First-principles data

Crystal  System  Theory  Remark  Imaginary frequency of the transition state (magnitude, rigid slab) [cm^-1]  net Bader charge of the adsorbate at the transition state [e]  ZPE(TS) − ZPE(reactant state) [eV]
Mo–N(CH₃)₂ bond scission step Mo((CH₃)₃CN)2(N(CH₃)₂)2* → Mo((CH₃)₃CN)2(N(CH₃)₂)* + N(CH₃)₂* on an Mo(110) surface carrying 24.0 B atoms nm⁻²  in-plane cell area 1.75 nm²  rev-vdW-DF2  the search may have missed a lower arrangement of the layer  246  -0.79  -0.04